Q: What does r²SCAN+rVV10 give for the band of the antisymmetric C-H stretch of CH3 bonded to Al (4 modes per cell) at the reacting site before the step AlMe2* → AlMe* + Me* (earlier: AlMe3 monomer dissociates at its bond to Me) on bare amorphous InGaZnO4 (1.2 nm² cell) (remark: one small patch, and a learned potential made the glass)?
A: The average length of the stretching bonds is 1.098 Å and the longitudinal interatomic force constant (Cartesian IFC) of the bond is 29.3 eV/Å².